Computed values

AsDy₃Se₂ (space group Immm) was studied in r2SCAN+rVV10 (remark: 90% if the elements aren't told apart), where its area fraction of the dominant facet family in the Wulff shape equals 56 %.
Within r2SCAN meta-GGA, a (112) slab of In₃SrZn (space group I4mm) (remark: on the Zn side of (112), C next to Zn, H to In and Zn) is found to have a dissociation barrier of adsorbed CH₄ (r2SCAN) of 1.89 eV, an Ea(CH₄(g) dissociative adsorption, r2SCAN) of 1.715 eV and an energy of the CH₄ dissociation transition state with the r2SCAN functional of 1.71 eV.
The Brᵢ defect in wurtzite CdTe was studied in the study of a defect (r2SCAN, against HSE06's band edges), where its formation energy of the defect with the Fermi level at mid-gap, under growth conditions that favour it equals 1.85 eV and its ΔEf of the interstitial (EF at mid-gap, μ of the pure element) equals 0.77 eV.
Cd₄SSe₃ (space group Pmn2₁) was studied in HSE06+D3, where its mean atomic volume equals 26.9 A^3/atom.
A (011) slab of AlCoSi (space group P2₁/m) (spin-restricted) was studied in r2SCAN meta-GGA, where its specific surface energy equals 1.66 J/m^2.
The Hᵢ defect in Al₃FeSi₂ (space group Pbcn) was studied in r2SCAN meta-GGA, where its H binding energy (one added atom) equals -0.41 eV, its ΔV on adding one H atom equals 4.2 Å³ and its ΔM_tot of the cell on adding one H atom equals 0.00 μB.
Within r2SCAN meta-GGA, C₂WY (space group Pnma) is found to have a formation energy per atom of -0.38 eV atom⁻¹.
NaNdO₂ (space group I4₁/amd) was studied in r2SCAN meta-GGA (remark: 4f moments left out), where its net magnetic moment μ equals 0.00 Bohr magnetons per atom.